Simulation summary

Within transition-state theory on r²SCAN+rVV10, the etch step (*Ge)2(*GeH)Ge(OH) + HF(g) → (*Ge)(*GeH)GeF(OH) + *GeH (HF breaking the Ge-Ge back bond) on hydrogen-passivated Ge(100)-2×1 surface with one hydrogen atom on each dimer atom (simulation cell of 1.28 nm²) (remark: this method missed its lab check on barriers) is found to have a log10 of the reaction rate per free site in s⁻¹ from the gas phase at 1 Torr and 250 °C of -8.0, a log10 of the reaction rate per free site in s⁻¹ from the gas phase at 1 Torr and 600 °C of -3.8, a log10 of the rate constant in s⁻¹ for reaction from the adsorbed state at 25 °C of -16.4, a log10 of the rate constant in s⁻¹ for reaction from the adsorbed state at 250 °C of -4.1 and a log10 of the rate constant in s⁻¹ for reaction from the adsorbed state at 600 °C of 2.5.